Simulation summary

## Ir(111) with one fcc-bound O atom per four top-layer Ir atoms (2×2 periodicity), C atom (bonded to 3 H and N; one of 2 alike) of intact adsorbed HNMe2, coverage 0.98 × 10¹⁴ cm⁻²
RPBE ΔSCF on r2SCAN+rVV10 geometries results
remark: its lab check passed, but had no case like this
BE(C 1s) relative to the Fermi edge with single-line experimental calibration: 285.29 eV

## α-cristobalite SiO2(101) slab terminated by 2.4 Me3SiO and 2.4 OH groups per nm² of surface, surface C atom (bonded to 3 H, and to N of the adsorbate; 1.6 Å below the adsorbate-free surface's top heavy atom) beside reacted NF3 (split into CH3F2N (with CH3 from the slab, with no bond to the surface) and F (on Si)), coverage 0.61 × 10¹⁴ cm⁻²
r2SCAN ΔSCF on r2SCAN+rVV10 geometries results
remark: its lab check passed, but had no case like this; one of several forms of this termination; other products may be lower
C 1s BE (vs. E_vac of the adsorbate-free surface, one-point calibration to experiment): 290.65 eV

## bare CoSi2(111), ending in a Si-Co-Si trilayer, C atom (bonded to 3 H and Si; one of 3 alike) of intact adsorbed SiMe3(NMe2), coverage 0.91 per nm²
RPBE ΔSCF on r2SCAN+rVV10 geometries results
remark: its lab check passed, but had no case like this; the hole is probably overscreened in this small cell
BE(C 1s) relative to the Fermi edge with single-line experimental calibration: 284.43 eV

## hydroxylated monoclinic ZrO2(-111) surface (4.5 bridging OH/nm²), C atom (in C5H7O2; bonded to H and 2 C) of reacted acetylacetone (enol) (split into C5H7O2 (on Zr) and H (on O)), coverage 0.75 × 10¹⁴ cm⁻²
r2SCAN ΔSCF on r2SCAN+rVV10 geometries results
remark: its lab check passed, but had no case like this; other products may be lower
C 1s BE (vs. E_vac of the adsorbate-free surface, one-point calibration to experiment): 289.00 eV

## bare Ru(0001), C atom (bonded to 3 H and C) of intact adsorbed RuCpEt(CO)2, coverage 0.99 per nm²
RPBE ΔSCF on r2SCAN+rVV10 geometries results
remark: its lab check passed, but had no case like this; at best metastable, as a reacted form is lower; the hole is probably overscreened in this small cell; a charge-transfer final state, so the main line may lie higher
BE(C 1s) relative to the Fermi edge with single-line experimental calibration: 284.60 eV

## clean TiN(100) surface, C atom (bonded to 3 H and C; one of 2 alike) of intact adsorbed tricarbonyl(2,3-dimethylbutadiene)ruthenium, coverage 0.86 × 10¹⁴ cm⁻²
RPBE ΔSCF on r2SCAN+rVV10 geometries results
remark: its lab check passed, but had no case like this; the hole is probably overscreened in this small cell; a charge-transfer final state, so the main line may lie higher
BE(C 1s) relative to the Fermi edge with single-line experimental calibration: 285.87 eV

## gaseous acetic acid (AcOH), C atom (bonded to 2 O and C), isolated gas-phase molecule
RPBE ΔSCF on r2SCAN+rVV10 geometries results
C 1s binding energy (referenced to the vacuum level, calibrated to one measured line): 294.97 eV
C 1s CLS relative to C coordinated to 4 H in an isolated CH4 molecule: 4.13 eV

## HfO2(-111) (monoclinic, hydroxylated, 2.3 terminal OH nm⁻² + 2.3 bridging OH nm⁻²), C atom (bonded to 3 H and N; one of 3 alike) of intact adsorbed NMe3, coverage 0.76 × 10¹⁴ cm⁻²
r2SCAN ΔSCF on r2SCAN+rVV10 geometries results
remark: its lab check passed, but had no case like this
C 1s BE (vs. E_vac of the adsorbate-free surface, one-point calibration to experiment): 290.51 eV

## gaseous tris(dimethylamido)(isopropyl)tin (Sn(iPr)(NMe2)3), C atom (bonded to H, 2 C and Sn), isolated gas-phase molecule
r2SCAN ΔSCF on r2SCAN+rVV10 geometries results
C 1s binding energy (referenced to the vacuum level, calibrated to one measured line): 289.93 eV
C 1s CLS relative to C coordinated to 4 H in an isolated CH4 molecule: -0.91 eV
initial-state contribution to the C 1s core-level shift relative to C bonded to 4 H in gas-phase CH4: 1.00 eV
electronic relaxation part of the carbon 1s XPS shift, referenced to C attached to 4 H in CH4 vapour: -1.91 eV

## Si(100)-(2×1), with one F on each dimer atom, C atom (bonded to H and 2 C; one of 3 alike) of intact adsorbed pyridine, coverage 0.85 per nm²
HSE06 ΔSCF on r2SCAN+rVV10 geometries results
remark: at best metastable, as a reacted form is lower; less sure, as electrons probably drifted into a level that the hole pulls down
C 1s BE (vs. E_vac of the adsorbate-free surface, one-point calibration to experiment): 291.84 eV

## non-crystalline InGaZnO4 carrying 6.9 OH per nm² of surface, C atom (bonded to 2 O and C) of intact adsorbed acetic acid, coverage 0.86 × 10¹⁴ cm⁻²
r2SCAN ΔSCF on r2SCAN+rVV10 geometries results
remark: its lab check passed, but had no case like this; one small patch, and a learned potential made the glass; the surface is metastable, as it has a lower form; less sure, as electrons probably drifted into a level that the hole pulls down
C 1s BE (vs. E_vac of the adsorbate-free surface, one-point calibration to experiment): 294.14 eV

## gaseous pentamethylcyclopentadiene (C5Me5H), C atom (bonded to 3 C; C-C 1.35 to 1.49 Å; one of 2 alike), isolated molecule
RPBE ΔSCF on r2SCAN+rVV10 geometries results
C 1s binding energy (referenced to the vacuum level, calibrated to one measured line): 289.51 eV
C 1s CLS relative to C coordinated to 4 H in an isolated CH4 molecule: -1.33 eV

## non-crystalline Al2O3 carrying 7.2 OH per nm² of surface, C atom (bonded to H and 2 C; C-C 1.38 to 1.43 Å; one of 4 alike) of intact adsorbed MgCp2, coverage 0.90 × 10¹⁴ cm⁻²
PBEsol ΔSCF on r2SCAN+rVV10 geometries results
remark: its lab check passed, but had no case like this; one small patch, and a learned potential made the glass; the surface is metastable, as it has a lower form; partly dissociated, with a bond stretched by over 18%; a bond of the surface opens
C 1s BE (vs. E_vac of the adsorbate-free surface, one-point calibration to experiment): 288.42 eV

## bare Mo(110), C atom (in C3H7Si; bonded to 3 H and C) of reacted Si(nPr)Cl3 (split into C3H7Si (on Mo) and 3 × Cl (on Mo)), coverage 0.89 per nm²
RPBE ΔSCF on r2SCAN+rVV10 geometries results
remark: its lab check passed, but had no case like this; other products may be lower; the hole is probably overscreened in this small cell; a charge-transfer final state, so the main line may lie higher
BE(C 1s) relative to the Fermi edge with single-line experimental calibration: 285.25 eV

## gaseous tert-butylamine (tBuNH2), C atom (bonded to N and 3 C), isolated molecule
PBEsol ΔSCF on r2SCAN+rVV10 geometries results
C 1s binding energy (referenced to the vacuum level, calibrated to one measured line): 291.61 eV
C 1s CLS relative to C coordinated to 4 H in an isolated CH4 molecule: 0.77 eV

## adsorbate-free Co(0001), C atom (in CH3; bonded to 3 H, and to 3 Co of the surface; one of 2 alike) of reacted GaMe3 (split into CH3Ga (on Co) and 2 × CH3 (on Co)), coverage 1.19 × 10¹⁴ cm⁻²
PBEsol ΔSCF on r2SCAN+rVV10 geometries results
remark: its lab check passed, but had no case like this; other products may be lower
BE(C 1s) relative to the Fermi edge with single-line experimental calibration: 284.00 eV

## (10-10)-oriented AlN whose outermost Al atoms each carry one NH2 and whose outermost N atoms each carry one H, C atom (in C3H9AlNO; bonded to 3 H and C; one of 2 alike) of the adsorbed product of the step N-AlMe(OiPr)* + NH3 → N-Al(NH2)(OiPr)* + CH4 (earlier: AlMe2(OiPr) monomer binds at N-H and loses Me as CH4), coverage 1.08 × 10¹⁴ cm⁻²
HSE06 ΔSCF on r2SCAN+rVV10 geometries results
remark: its lab check passed, but had no case like this; the product may have lower forms
C 1s BE (vs. E_vac of the adsorbate-free surface, one-point calibration to experiment): 289.40 eV

## pristine NiSi(010) in the Pnma setting with b as the smallest lattice parameter, C atom (bonded to 2 O and C, and to Si of the surface) of intact adsorbed CF3COOH, coverage 0.89 × 10¹⁴ cm⁻²
RPBE ΔSCF on r2SCAN+rVV10 geometries results
remark: its lab check passed, but had no case like this; the thin slab distorts; the surface is metastable, as it has a lower form; at best metastable, as a reacted form is lower
BE(C 1s) relative to the Fermi edge with single-line experimental calibration: 287.19 eV

## gaseous tetrakis(dimethylamido)tin (Sn(NMe2)4), C atom (bonded to 3 H and N; one of 8 alike), isolated molecule
RPBE ΔSCF on r2SCAN+rVV10 geometries results
C 1s binding energy (referenced to the vacuum level, calibrated to one measured line): 290.89 eV
C 1s CLS relative to C coordinated to 4 H in an isolated CH4 molecule: 0.05 eV

## adsorbate-free Cu(111), C atom (in C6H15InN; bonded to 2 H, C and In) of reacted (3-dimethylaminopropyl)dimethylindium (split into C6H15InN (on Cu) and CH3 (on Cu)), coverage 1.14 × 10¹⁴ cm⁻²
PBEsol ΔSCF on r2SCAN+rVV10 geometries results
remark: its lab check passed, but had no case like this; other products may be lower
BE(C 1s) relative to the Fermi edge with single-line experimental calibration: 283.73 eV

## gaseous bis(cyclopentadienyl)dimethylzirconium (ZrCp2Me2), C atom (bonded to H, 2 C and Zr; one of 10 alike), isolated gas-phase molecule
PBEsol ΔSCF on r2SCAN+rVV10 geometries results
remark: its lab check passed, but lacked some of these elements
C 1s binding energy (referenced to the vacuum level, calibrated to one measured line): 290.19 eV
C 1s CLS relative to C coordinated to 4 H in an isolated CH4 molecule: -0.65 eV

## gaseous N,N-dimethylpropylamine (NMe2Pr), C atom (bonded to 3 H and C), isolated gas-phase molecule
RPBE ΔSCF on r2SCAN+rVV10 geometries results
C 1s binding energy (referenced to the vacuum level, calibrated to one measured line): 290.27 eV
C 1s CLS relative to C coordinated to 4 H in an isolated CH4 molecule: -0.57 eV

## gaseous (hexafluoroacetylacetonato)(vinyltrimethylsilane)copper (Cu(hfac)(vtms)), C atom (bonded to 3 H and Si; one of 3 alike), isolated gas-phase molecule
PBEsol ΔSCF on r2SCAN+rVV10 geometries results
remark: its lab check passed, but lacked some of these elements
C 1s binding energy (referenced to the vacuum level, calibrated to one measured line): 289.96 eV
C 1s CLS relative to C coordinated to 4 H in an isolated CH4 molecule: -0.88 eV

## a-Si3N4 surface at coverages of 4.3 nm⁻² for NH2 and 4.3 nm⁻² for NH, C atom (in C6H18HfN3; bonded to 3 H and N; one of 6 alike) of the adsorbed product of the step N-H* + Hf(NMe2)4 → N-Hf(NMe2)3* + HNMe2, coverage 0.86 × 10¹⁴ cm⁻²
PBEsol ΔSCF on r2SCAN+rVV10 geometries results
remark: its lab check passed, but had no case like this; one small patch, and a learned potential made the glass; the surface is metastable, as it has a lower form; the product may have lower forms
C 1s BE (vs. E_vac of the adsorbate-free surface, one-point calibration to experiment): 289.90 eV